Computed values

Calculations on VBSe3 (space group R-3, rhombohedral) with r²SCAN+rVV10 yield a one-dimensional rms displacement of V atoms at 298 K of 0.093 angstrom, a one-dimensional rms displacement of B atoms at 298 K of 0.094 angstrom and a one-dimensional rms displacement of Se atoms at 298 K of 0.089 angstrom.
With DFT (r2SCAN), we obtain for Zr3AlC2 MAX phase (space group P63/mmc) a (s11 + s12) at T = 0 K of 2.81 1/TPa, a S13 at 0 K of -0.76 1/TPa and a S33 at 0 K of 4.23 1/TPa.
With DFT (r2SCAN), we obtain for Cd2TeSe (space group P-4m2, tetragonal) a powder d_eff of 42.2 pm/V, a largest nonlinear optical coefficient d with fundamental and second harmonic polarised in the same direction of 57.7 pm/V and a Miller coefficient of 0.185 pm/V.
With HSE06+SOC, we obtain for CB electrons in MgHfO3 (space group R3c, rhombohedral) a 900 K Seebeck coefficient when doped to 1e+18 carriers per cubic centimeter of -837 uV/K, a 900 K Seebeck coefficient when doped to 1e+19 carriers per cubic centimeter of -639 uV/K, a 900 K Seebeck coefficient when doped to 1e+20 carriers per cubic centimeter of -441 uV/K and a 900 K Seebeck coefficient when doped to 1e+21 carriers per cubic centimeter of -250 uV/K.
Calculations on GaTe (space group R3m) with HSE06+SOC yield a S (undoped, τ ∝ 1/DOS, 600 K) of 299 uV/K and a S (undoped, τ ∝ 1/DOS, 900 K) of 186 uV/K.
With DFT (r2SCAN), we obtain for RbLiS (space group P4/nmm, tetragonal) a highest phonon frequency ω_max of 424 cm⁻¹, a maximum ωLO(Γ) of 424 cm⁻¹, a ⟨ωph⟩ of 190 cm⁻¹, an equivalent Debye temperature for the first phonon frequency moment of 364 K, a largest frequency gap in the phonon band structure of 28 cm⁻¹ and a zero-point energy of 35.3 meV/atom.
Calculations on Bi14MoO24 (space group P1, triclinic) with DFT (r2SCAN) (remark: without LO-TO splitting) yield a highest optical phonon frequency at Γ of 899 cm⁻¹.
Calculations on BaCl2·2H2O (space group P21/c) with DFT (r2SCAN) yield a hull distance of 0.0 meV/atom, a cohesion energy of 3.87 eV atom⁻¹ and a volumetric mass density of 3.11 g/cm^3. Experiment gives BaCl2·2H2O (P21/c) a density of 3.097 g/cm³ (monoclinic).